First-principles data

Formula, Space group, Case, Theory, Remark, Result
CsLaTe2, No. 166, -, PET-OMat-S+D3(BJ) (machine-learned potential), -, volume 42.2 Å³ per atom
NaMoO2, P-1, -, optPBE-vdW, -, density of states within about 0.4 eV of the Fermi level 0.015 states/eV per atom
B2 RuSi, -, "platinum-for-silicon substitution, 1 in 16", DFT-r2SCAN, -, density of states within about 0.4 eV of the Fermi level 0.235 states/eV per atom
Rb2K2BeAs2, -, "(11-20) film, about 8 Å thick (on the ordered crystal's own axes), with Zn for the outermost Be", DFT-r2SCAN, -, electron affinity 2.24 eV
C2PtTi3, No. 194, "boron-for-carbon substitution, 1 in 16", DFT-HSE06, -, density of states within about 0.4 eV of the Fermi level 0.391 states/eV per atom
MoO4Sn, No. 109, "tantalum-for-molybdenum substitution, 1 in 4", PBEsol+DMFT, not the ground state, largest lasting moment of a d shell in the paramagnet 2.685 μB; largest instantaneous moment of a d shell 2.885 μB
ordered Ga0.25Al0.75As, No. 160, "tin-for-aluminum substitution (site 4 of 6), 1 in 18", DFT-HSE06, doubtful, net spin moment of the cell 1 μB
NZr2, No. 141, "arsenic-for-nitrogen substitution, 1 in 10", MS1, -, density of states within about 0.4 eV of the Fermi level 0.454 states/eV per atom